First-principles data

Crystal; Space group; System; Method; Remark; Result
HgMgS₂; I4̄2d; (110) facet; band alignment in G0W0 (on r2SCAN's bands); -; "ionisation potential of the most stable crystal face from one-shot GW 7.33 eV; G0W0 electron affinity 4.61 eV"
RbClF; I4/mmm; (110) facet; band alignment in G0W0 (on r2SCAN's bands); -; "ionisation potential of the most stable crystal face from one-shot GW 8.41 eV; electron affinity χ of the lowest-energy surface from G_0W_0 1.94 eV"
MoSeS (molybdenum sulfoselenide); P3̄m1; (0001) facet; band alignment in G0W0 (on r2SCAN's bands); about 0.7 eV more on a face of like energy; "ionisation potential of the most stable crystal face from one-shot GW 5.29 eV; G0W0 electron affinity 4.05 eV"
BaSiTeO6; P312; (2-1-12) surface; band alignment in G0W0 (on r2SCAN's bands); about 0.5 eV more on a face of like energy; "ionisation potential of the most stable crystal face from one-shot GW 8.71 eV; electron affinity χ of the lowest-energy surface from G_0W_0 2.20 eV"
stillwellite-type BaBAsO₅; -; (101̄0) facet; band alignment in G0W0 (on r2SCAN's bands); -; "ionisation potential of the most stable crystal face from one-shot GW 9.14 eV; G0W0 electron affinity 1.87 eV"
Sr3Ga3TaSi2O14; P321; (10-10) surface; band alignment in G0W0 (on r2SCAN's bands); -; "ionisation potential of the most stable crystal face from one-shot GW 8.74 eV; G0W0 electron affinity 2.02 eV"
MoBi₆O₁₂; R3̄; (112̄0) facet; band alignment in G0W0 (on r2SCAN's bands); -; "ionisation potential of the most stable crystal face from one-shot GW 5.30 eV; G0W0 electron affinity 2.55 eV"
RbNaO₂H₂; I4/mcm; (100) facet; band alignment in G0W0 (on r2SCAN's bands); -; "ionisation potential of the most stable crystal face from one-shot GW 7.06 eV; G0W0 electron affinity -0.14 eV"
Zr₂Se₃S₃; Pm; (001) facet; band alignment in G0W0 (on r2SCAN's bands); from the mean of two unlike faces; "ionisation potential of the most stable crystal face from one-shot GW 6.26 eV; G0W0 electron affinity 4.68 eV"
B3 magnesium monosulfide; -; (110) facet; band alignment in G0W0 (on r2SCAN's bands); -; "ionisation potential of the most stable crystal face from one-shot GW 8.17 eV; G0W0 electron affinity 2.58 eV"
Mg₂SnO₄ (magnesium orthostannate); Imma; (010) facet; band alignment in G0W0 (on r2SCAN's bands); -; "ionisation potential of the most stable crystal face from one-shot GW 7.59 eV; electron affinity χ of the lowest-energy surface from G_0W_0 3.30 eV"
Ra5V3O12F; P63/m; (0001) surface; band alignment in G0W0 (on r2SCAN's bands); the crystal distorts in a learned potential; "ionisation potential of the most stable crystal face from one-shot GW 6.71 eV; electron affinity χ of the lowest-energy surface from G_0W_0 0.12 eV"